Computed values

HSE06 run on C dangling bond with three Si neighbors and an added Cl atom near the polar 4H-SiC/SiO2 interface, depth 0.9 Å in the 4H-SiC, SiO2 on C-face (000-1), interface 2 (remark: one site in one model) finished: length of the shortest bond formed by the Cl atom, with C, charge state 0 = 1.753 Å, IAO atomic charge of Cl for the defect in charge state 0 = 0.09 e